H₂ on (111)-oriented iridium with a preadsorbed MeCp density of 1.2 × 10¹⁴ cm⁻² (periodic surface cell of 1.61 square nanometres) was studied in RPBE//rev-vdW-DF2 (remark: the same calculation in rev-vdW-DF2 missed its lab check on clean surfaces; the clean surface's cell may differ in width), where its change in adsorption energy from the clean surface (positive if weaker) equals -0.01 eV.
Within PBE0-D3(BJ)//ωB97X-D3(BJ), the Cl⁻ + GeCl(OH)₂⁺ ion-pair channel of gas-phase GeCl₂(OH)₂ under electron impact (remark: not checked against measurements) is found to have a thermochemical threshold energy at 0 K of 8.42 eV.
Tetrakis(ethylmethylamido)hafnium adsorbed on a full inhibitor layer of butanal (bound by butanal → C4H7O* + ½ H2; 4.0 per nm²) on bare W(110) slab (1.48 nm² periodic slab model) was studied in rev-vdW-DF2//r2SCAN+rVV10 (remark: not checked against measurements), where its molecular adsorption energy (negative if bound) equals -0.58 eV.
Si(OEt)4 adsorbed on hydroxylated bixbyite Y2O3(111), with 3.1 bridging OH per nm² (undissociated, 0.52 molecules/nm²) was studied in r2SCAN+rVV10, where its net Bader charge on the adsorbate equals -0.07 e and its vacuum level shift on adsorption equals 0.06 eV.
Within RPBE//rev-vdW-DF2, CH₃CHCH adsorbed on the Co/Si termination of CoSi₂(110) (remark: the same calculation in rev-vdW-DF2 missed its lab check) is found to have a formation energy (against CH4(g) and H2(g)) of 2.85 eV.
Within r2SCAN+rVV10, a CuInP2S6-type monolayer of CuInP2S6 (at -2% biaxial strain, uniform polarization reversal at fixed lattice, starting with the dipole pointing up, s is the path length over all atoms) (remark: not checked against measurements) is found to have an energy relative to the start at s = 0.24 Å of 21.8 meV per 10-atom cell, an energy relative to the start at s = 0.48 Å of 65.5 meV per 10-atom cell, an energy relative to the start at s = 0.71 Å of 110.6 meV per 10-atom cell, an energy relative to the start at s = 0.95 Å of 147.6 meV per 10-atom cell, an energy relative to the start at s = 1.17 Å of 172.6 meV per 10-atom cell and an energy relative to the start at s = 1.43 Å of 183.3 meV per 10-atom cell.
Within r2SCAN with semicore states, an In atom (bonded to 6 O at 2.12 to 2.28 Å) in low-density amorphous InGaZnO₄ (5.53 g/cm³) (undefected host, quenched structure no. 2) (remark: such values missed their lab check, which had only other elements; a learned potential made the glass) is found to have a quadrupole coupling C_Q of ¹¹⁵In of -146 MHz.
An As atom (bonded to 4 Ga at 2.45 to 2.46 Å; 7.6 Å into the GaAs from the interface) in a stack of HfO₂ on GaAs(001) with Ga termination was studied in PBEsol ΔSCF on HSE06 geometries (remark: atoms' shifts narrowly missed their lab check; one small model of the interface), where its core-level As 3d binding-energy shift (relative to the mean line inside the GaAs) equals 0.00 eV, its initial-state part of the As 3d shift (relative to the mean line inside the GaAs) equals 0.00 eV and its final-state (screening) part of the As 3d shift (relative to the mean line inside the GaAs) equals 0.00 eV.
an O vacancy in amorphous In-Zn oxide (In:Zn = 1:1) (162-atom sample no. 7) was studied in HSE06 (relaxed in HSE06) (remark: a learned potential made the glass; not checked against measurements; the RPA puts such levels lower in energy), where its transition level below conduction band (+2/0, between each charge's most stable site) equals -0.46 eV.
Al–F bond scission on Al-terminated Al₃Ti(110) (*Al(CH₃CH(CH₂)CH₃)F₂ → *Al(CH₃CH(CH₂)CH₃)F + *F) was studied in harmonic transition-state theory on optB88-vdW//rev-vdW-DF2 (remark: the same calculation in rev-vdW-DF2 missed its lab check on barriers), where its log10 of the forward rate constant in s⁻¹ (200 °C) equals 6.5, its log10 of the forward rate constant in s⁻¹ (300 °C) equals 7.7, its log10 of the forward rate constant in s⁻¹ (400 °C) equals 8.5, its log10 of the backward rate constant in s⁻¹ (300 °C, per site at unit coverages) equals 11.5 and its log10 of the reaction probability per collision from the gas (300 °C) equals 0.0.
Within r2SCAN+rVV10//rev-vdW-DF2, SiFCH3 adsorbed on Si-terminated PtSi(011) (axes b < a < c) (remark: the same calculation in rev-vdW-DF2 missed its lab check) is found to have a formation energy (against CH4(g), SiH4(g), HF(g) and H2(g)) of -1.70 eV.
gaseous Zr(tBu)(NMe2)3 was studied in PBE0-D3(BJ), where its Zr-C distance (centre to ligand) equals 2.288 Å, its Zr-N distance (centre to ligand) equals 2.040 Å, its intrinsic atomic orbital charge on the central Zr equals 1.34 e and its Bader charge on the central Zr equals 2.30 e.